O₈Ti₃Zr in P2/c was studied in HSE06, of the electrons alone, at long wavelengths, where its optical anisotropy Δn equals 0.061 and its refractive index (RI) equals 2.201.
MgP₂Si₃ in I-4m2 was studied in r²SCAN, where its K_0 equals 84 GPa.
BLiO₂ in Pna2₁ was studied in an optimally tuned hybrid (PBE-based), where its calculated E_g,dir − E_g,fund (OT hybrid functional) equals 0.31 eV, its optimally tuned α_SR equals 35.8 % and its Wannier spread Ω of the orbital used for tuning equals 1.85 Å².
The (011) surface of (B3P4H16)(BF4) in P21/m was studied in r²SCAN+rVV10, where its γ_surf equals 0.14 J/m^2.
Within strained cells' levels (r²SCAN, without spin-orbit coupling), AgCu₃O₂ in I4₁32 (temperature: 600, bands: hse06, carriers: electrons, doping: 19) is found to have an electron deformation potential of 5.9 eV.
Hf5O2N5 in C2/m was studied in r²SCAN, where its heat of formation equals -2.35 eV per atom.
Within r²SCAN, B₆O₁₂W in R-3 is found to have an average volume per atom of 10.6 Å^3/atom.
Within r²SCAN, B₆Sr in Pm-3m is found to have a shear modulus of elasticity of 120 GPa and an elastic modulus of 285 GPa.
chalcopyrite AlGaP₂ was studied in the Wannier-Mott model (on r²SCAN's masses and permittivity) (remark: by the Wannier-Mott model), where its calculated binding energy of the exciton associated with the optical gap equals 0.03 eV.
Within r²SCAN, U2Cr2C3 in C2/m is found to have an energy width of the hyperbolic regime of 0.00 eV, a C* of 5, a perceptual lightness L* of 79, a colour coordinate a* of -1, a CIELAB yellow-blue coordinate b* of 4 and a plasma energy (minimum over polarisation directions) of 1.34 eV.
Within r²SCAN+rVV10, KNaNb₂Se₄ in P-3m1 is found to have a heat of formation of -1.19 eV per atom.
Cl₂Dy₂P in P-3m1 was studied in r²SCAN, where its plasma energy (minimum over polarisation directions) equals 0.39 eV, its intermediate-to-maximum principal plasma frequency ratio equals 1, its total solar absorptance of a smooth, flat surface equals 57 %, its light transmittance τ_v of a layer of thickness 10 nm under daylight illumination equals 80 %, its −ε_1/ε_2 at 633 nm equals 0.00 and its reflectance at 633 nm equals 9 %.
The (032) facet of LiMg₅N₁₂Sn₅V in Pc was studied in r²SCAN (remark: may be polar), where its γ_surf equals 1.72 J/m^2.
trigonal O₈W₂Zr (wavelength: 213, thickness: 1000, diameter: 30, bias: 2, gap: HSE06, bands: semilocal) was studied in HSE06, with r²SCAN's spin-orbit correction, where its calculated photodiode E_g equals 4.78 eV.
Within r²SCAN, Ge₃Sc in Pm-3m is found to have an average volume per atom of 18.1 Å^3/atom.
Be₄N₂O₃Si in I-4m2 (temperature: 300, grain: 20) was studied in r²SCAN, where its c-axis phonon thermal conductivity κ_ph at T = 300 K (Boltzmann transport equation, r²SCAN meta-GGA) equals 95.39 W m⁻¹ K⁻¹.
Within r²SCAN, NiAs-type MgTe in P63/mmc is found to have a shear modulus of elasticity of 24 GPa and an elastic modulus of 62 GPa.
NbAl4 in Cmcm was studied in r²SCAN, where its magnetic moment equals 0.00 μ_B/atom.
Ca₇Li₂O₈ in P-3m1 (temperature: 300, grain: 20) was studied in Boltzmann equation in PET-MAD, on a structure that the potential relaxed and DFT didn't, where its orientationally averaged lattice thermal conductivity κ_lat with grain-boundary scattering (d = 20 nm, T = 300 K, ML potential, BTE) equals 6.15 W m⁻¹ K⁻¹.
Within r²SCAN, of the electrons alone, at long wavelengths, LaO₃Tl in Pnma is found to have an optical anisotropy Δn of 0.068 and a refractive index (RI) of 2.349.
As₃N in R-3m was studied in r²SCAN+rVV10, where its heat of formation equals 0.35 eV per atom.
Within HSE06, Ag₃Cu₃P₁₂Si₆Sn₄ in R3m is found to have an average volume per atom of 19.2 Å^3/atom.
Se₄Ti₃ in P6₃/m was studied in r²SCAN+D4 (remark: the magnetic order is undecided), where its magnetic moment equals 0.00 μ_B/atom.
skippenite (Bi₂Se₂Te) in R-3m was studied in perturbation theory (r²SCAN), where its clamped-ion permittivity ε_∞ used for AMSET transport calculations equals 18.8.